DFT-HSE06 gives a Cd2ZnS2Te(010) slab (Cm, monoclinic) (t_film = 6.2 Å) a mean distance to the closest neighbouring atom of 2.431 Å, a film thickness measured between the outermost atomic centers of 4.905 Å and a minimum atomic pair distance r_min of 2.269 Å.
DFT-r2SCAN predicts that the (100) surface of Nb7Mo (I4/mmm) (11.5 Å film) has an electron work function of 4.57 eV.
DFT-r2SCAN gives MgLaPt4Al2 (R-3m, rhombohedral) a D(E) averaged from about 0.4 eV below to about 0.4 eV above EF of 0.355 states/eV per atom.
DFT-r2SCAN gives a La3Ni4Si2(010) slab (C2/m, monoclinic) (t_film = 4.0 Å) a mean distance to the closest neighbouring atom of 2.393 Å, a film thickness measured between the outermost atomic centers of 2.820 Å and a minimum atomic pair distance r_min of 2.289 Å.
mBEEF gives the (001) surface of Ta2W (I4/mmm) (19.5 Å film) an electron work function of 3.97 eV.
r2SCAN+rVV10 predicts that a (001) slab of lead chloride (PbCl2) (approximately 9 Å thick, with Br on the outermost Cl sites) has a theoretical lowest direct bandgap of 3.907 eV.
HSE12 predicts that the point defect Cd_Hg in HgZn2S3 (Pmm2, orthorhombic) (12.5% Cd substitution) has a theoretical max. energy gap near EF of 2.388 eV and a theoretical HOMO-LUMO energy gap ΔEHL of 2.388 eV.
DFT-HSE06 predicts that a MgAgP(110) slab (F-43m, cubic) (t_film = 10.7 Å) has a theoretical bandgap energy of 0.68 eV.